Within PBEsol + dilute-defect thermodynamics, tetragonal Al₃V [I4/mmm, No. 139] (D0_22 structure, 0.2 at.% excess V) (remark: the same calculation in r2SCAN missed its lab check on diffusion in compounds; a lower path may exist) is found to have an effective activation energy for V interstitial-mediated diffusion in the basal plane at 300 °C (formation + migration) of 4.88 eV.